According to r2SCAN-D4//ωB97X-D3(BJ), the gas-phase dissociative electron attachment e⁻ + TaF5(OMe2) → TaF4(OMe2) + F⁻ (remark: not checked against measurements) has a thermochemical threshold at 0 K of 3.13 eV.
According to ωB97M-V//PBE0-D3(BJ), the gas-phase reaction AlH(N(CH3)2)2 → Al(N(CH3)2)2 + H (remark: not checked against measurements) has a reaction enthalpy at 298 K of 375.5 kJ mol⁻¹.